DFT results

Within DFT-r2SCAN, hafnium germanate(100) surface (Cmmm, No. 65) (d_slab = 9.9 Å) is found to have a calculated band gap of 1.23 eV.